| formula | method | remark | result |
|---|---|---|---|
| substitutional W at a lattice site 4.0 Å below the stepped Mo(321) surface | rev-vdW-DF2 | this method missed its lab check on pure metals | substitution energy E_sub (W on the Mo site, elemental solid reference states) 0.01 eV |
| one Zn atom filling a monovacancy 4.1 Å beneath the Cu(111) surface | r2SCAN+rVV10 on rescaled rev-vdW-DF2 geometries | the same calculation in rev-vdW-DF2 missed its lab check on pure metals | substitution energy E_sub (Zn on the Cu site, elemental solid reference states) -0.24 eV |